Simulation summary

crystal	space group	functional	Te 5s partial density of states at the Fermi level per eV per Te atom	Te 5p partial density of states at the Fermi level per eV per Te atom
RbTe6	C2/c	r²SCAN+rVV10	0.008	0.14